First-principles data

Crystal, Symmetry, Functional, Calculated Eg^SOC [eV]
TiW7, P4/mmm, DFT (r2SCAN), 0.00
Yb2Ru3Ga10, "P4/mbm, No. 127", DFT (r2SCAN), 0.00
Ni3PdPt12, "P4/mmm, No. 123", DFT (r2SCAN), 0.00
Ti5TaNb2, "Cm, No. 8", DFT (r2SCAN), 0.00
HfPtGe, "Pnma, No. 62", DFT (r2SCAN), 0.00
SrInIrO6, "P-31c, No. 163", DFT (r2SCAN), 0.00
ScHfGa3, "Cmcm, No. 63", DFT (r2SCAN), 0.00
CaLa2HfAs4, P2/m, hybrid DFT (HSE06), 0.00
RbPdNp2S4, "Cmcm, No. 63", DFT (r2SCAN), 0.00
Hf4AuSi4, "C2/m, No. 12", DFT (r2SCAN), 0.00
LaAu9Bi2, "R-3m, No. 166", hybrid DFT (HSE06), 0.00
ordered La3BiTe0.5Se1.5, "C2/m, No. 12", hybrid DFT (HSE06), 0.00
MgPt9In2, P4/mmm, DFT (r2SCAN), 0.00
Rb2ZnSb2, "C2/m, No. 12", hybrid DFT (HSE06), 0.00
Sc4Hf2C3S3, C2/c, DFT (r2SCAN), 0.00
BaAu2SiTe4, I-42m, hybrid DFT (HSE06), 0.00
Gd2RhAu, "Amm2, No. 38", DFT (r2SCAN), 0.00
YCu2Sn2, "C2/m, No. 12", DFT (r2SCAN), 0.00
LaY4Bi5, "Immm, No. 71", hybrid DFT (HSE06), 0.00
Hf2CuSb3, "P-4m2, No. 115", hybrid DFT (HSE06), 0.00
HfTaTe4, "P2/m, No. 10", r2SCAN+rVV10, 0.00
Hf3Ru4Al, "Pmmm, No. 47", DFT (r2SCAN), 0.00
Sr6Au2P, "Pnnm, No. 58", DFT (r2SCAN), 0.00
La6GeSb5, "C2/m, No. 12", r2SCAN+rVV10, 0.00
CmRe2O8, "Fm-3m, No. 225", DFT (r2SCAN), 0.00
Pd6CuBi, "P4/mmm, No. 123", DFT (r2SCAN), 0.00
Ba2Pt3AgBi4, "P-4m2, No. 115", r2SCAN+rVV10, 0.00
BaMo6Te8, "R-3, No. 148", hybrid DFT (HSE06), 0.00
Ca4ZnSn2, "R-3m, No. 166", hybrid DFT (HSE06), 0.00
Ta2W3Mo2, "R-3m, No. 166", DFT (r2SCAN), 0.00
ordered SnTe0.5S0.5, "R-3m, No. 166", hybrid DFT (HSE06), 0.00
MoCrRuPt, "Pmmm, No. 47", DFT (r2SCAN), 0.00